Computed values

r2SCAN meta-GGA predicts that the point defect Pb_{Si} in Si₂CN₄ [Aea2] has a shortest Pb–N bond length, q = 0 of 2.09 Å, a Pb dopant offset from the lattice site at q = 0 of 0.41 Å, a shortest Pb–N bond length, q = -1 of 2.23 Å, a Pb dopant offset from the lattice site at q = -1 of 0.75 Å, a shortest Pb–N bond length, q = -2 of 2.30 Å and a Pb dopant offset from the lattice site at q = -2 of 0.96 Å.